Calculated properties

GGA-PBE predicts that rock salt lanthanum monosulfide (at 6 GPa) has a density of states within about 0.2 eV of the Fermi energy of 0.443 states/eV per atom and an average Fermi velocity of 8.874 10⁵ m/s.

GGA-PBEsol gives Ba₂O₆TiZr (No. 38) (+3% biaxial strain in the (001) plane, other dimensions held) (remark: doubtful) an E(ε) − E(0) of 25.92 meV per atom.

LDA (VWN) gives Al₃Sn (No. 194) a theoretical band gap of 0.00 eV.

GGA-PBEsol predicts that CoCuNi (No. 107) has a net spin moment of 0.72 Bohr magnetons per atom.